DFT results

amorphous InGaZnO₄, O atom (bonded to 1 In, 1 Ga and 2 Zn; 2.77 Å from the defect) at an O vacancy holding one H (charge +1; as H on metal; the missing O was bonded to 1 In, 1 Ga and 2 Zn; nearest metals Ga at 1.9 Å, Zn at 2.3 Å, Zn at 2.4 Å, In at 2.5 Å and Zn at 3.2 Å) by HSE06 on r2SCAN geometries (remark: such values missed their lab check; a learned potential made the glass) => quadrupole coupling C_Q of ¹⁷O 1.59 MHz
amorphous In-Ga-Zn oxide (In:Ga:Zn = 2:2:1), O atom (bonded to 2 Ga and 1 Zn; 3.06 Å from the defect) at interstitial H (charge -1; as a hydroxyl; nearest metals Zn at 2.2 Å, In at 2.5 Å, In at 2.6 Å, Ga at 2.7 Å and Zn at 2.7 Å) by HSE06 on r2SCAN geometries (remark: such values missed their lab check; a learned potential made the glass; metals trap two of the electrons, and in HSE06 such forms are almost never as stable as charge +1; includes a lasting rearrangement of the glass) => quadrupole coupling C_Q of ¹⁷O 5.10 MHz